DFT results

LaGe3N5 (P212121, #19)
functional: r2SCAN
CBM effective mass: 0.32 m_0

Li3CoMnO5 (C2/m, #12)
functional: r2SCAN+U
V_zz(Co): 1.47 ×10²¹ V/m²
quadrupole asymmetry parameter for cobalt: 0.11
magnitude of C_Q(Co): 14.9 MHz
highest-frequency Co NQR line: 3.19 MHz
V_zz(Mn): -3.53 ×10²¹ V/m²
quadrupole asymmetry parameter for manganese: 0.43

KCmW2O8 (C2/c, #15)
functional: r2SCAN
formation energy relative to the convex hull: 0.0 meV atom⁻¹
cohesive energy: 6.32 eV per atom
theoretical density: 7.88 g/cm3
M_tot: 0.00 μB per formula unit
formation energy per atom including spin-orbit coupling: -2.696 eV per atom

WPt2 (Immm)
functional: r2SCAN
V_zz(W): 6.24 ×10²¹ V/m²
quadrupole asymmetry parameter for tungsten: 0.82

ScAuAl (Pnma, #62)
functional: r2SCAN
D(E_F) with spin-orbit interaction: 0.53 per eV per atom

Nb3CrMn8 (Cm, #8)
functional: r2SCAN
bare plasma frequency ω_pl: 1.82 eV
Fermi velocity v_F (rms): 1.78 ×10⁵ m/s
bulk resistivity × electron mean free path: 29.0 ×10⁻¹⁶ Ω m²
lowest plasma frequency ω_p: 1.48 eV
ħω_p (max): 1.97 eV
ρ × λ (best axis): 25.2 ×10⁻¹⁶ Ω m²

Na3GaH6 (Cmc21)
functional: r2SCAN
number of electrons in occupied 4s states per Ga atom: 0.9
normalized first moment of the occupied Ga 4s projected density of states about the VBM: -7.71 eV
number of electrons in occupied 4p states per Ga atom: 2.1
normalized first moment of the occupied Ga 4p projected density of states about the VBM: -3.25 eV
number of electrons in occupied 1s states per H atom: 1.3
normalized first moment of the occupied H 1s projected density of states about the VBM: -2.56 eV

YAu6In (C2/m, #12)
functional: r2SCAN
closest Au–In contact distance: 2.86 Å
closest Au–Au contact distance: 2.91 Å
closest Y–Au contact distance: 2.97 Å

In5GaSn4 (P4/mmm)
functional: r2SCAN
formation enthalpy: 0.13 eV per atom

Zr2TiSnO8 (P2)
functional: r2SCAN
electron effective mass at 13° from [10−1]: 1.1 m_0
electron effective mass at 17° from [101]: 3.9 m_0
m_e*[010]: 14 m_0

Ca4IrO6 (R-3c, #167)
functional: r2SCAN
reflectivity for light of wavelength 450 nm: 15 %
reflectivity for light of wavelength 550 nm: 18 %
reflectivity for light of wavelength 633 nm: 15 %
reflectivity for light of wavelength 650 nm: 15 %

Mn9Co7 (Pm-3m, #221)
functional: r2SCAN
real part ε_1 of the complex permittivity for 633 nm light: 6.7
ε″(633 nm): 19

RuH2Cl6 (C2/c, #15)
functional: r2SCAN+rVV10
valence-band hole effective mass at an angle of 5° to the reciprocal axis c*: 2.1 m_0
m_h* (∥ b): 13 m_0
hole eff. mass (5° from a): 14 m_0

C10H11NO8Zn (P21, #4)
functional: r2SCAN+rVV10
rate of change of the band gap with pressure: -93.6 meV/GPa
calculated derivative of the band gap with respect to ln V: 2.71 eV
calculated volume deformation potential of the minimum direct band gap: 2.66 eV
bulk modulus (K): 28.9 GPa

YNiCu11 (C2/m)
functional: r2SCAN
volume-normalised absorption cross-section of a small spherical particle in water over 400–700 nm: 19 μm²/μm³
volume-normalised absorption cross-section of a small spherical particle in water over 700–1350 nm: 3.6 μm²/μm³

Ba2ScO3Cl (P4/nmm, #129)
functional: r2SCAN
basal-plane hole effective mass: 1.6 m_0

Sc5Zr4 (I4/mmm, #139)
functional: r2SCAN
bulk modulus K: 64 GPa

LaTa3O9 (Pnma, #62)
functional: r2SCAN
B/G ratio: 1.83
speed of longitudinal sound waves: 6.15 km s⁻¹
shear sound velocity: 3.46 km s⁻¹
Debye-averaged speed of sound: 3.85 km s⁻¹
Debye temp.: 498 K
minimum lattice thermal conductivity κ_min: 1.4 W/mK

Ca6RuSb2 (P-62m, #189)
functional: r2SCAN+rVV10
magnitude of the spin contribution to the ruthenium magnetic moment in the presence of SOC: 0.58 μ_B

Sr4IrSn (C2/c, #15)
functional: r2SCAN
formation enthalpy: -0.42 eV per atom

PdIr5S8 (F-43m, #216)
functional: r2SCAN
average Bader charge of Pd: 0.25 e
average Bader charge of Ir: 0.54 e
average Bader charge of S: -0.37 e

DyOsB4 (Pbam)
functional: r2SCAN
imaginary part of the interband dielectric function at 3 eV: 13
imaginary part of the interband dielectric function at 5 eV: 12

Na2CdO2 (P21/c)
functional: r2SCAN
average QTAIM atomic volume of Na: 9.3 Å3
average QTAIM atomic volume of Cd: 19.1 Å3
average QTAIM atomic volume of O: 19.0 Å3

ordered SrTe0.5Se0.5 (R-3m, #166)
functional: r2SCAN + spin-orbit coupling
r2SCAN-calculated gap including spin-orbit effects: 1.92 eV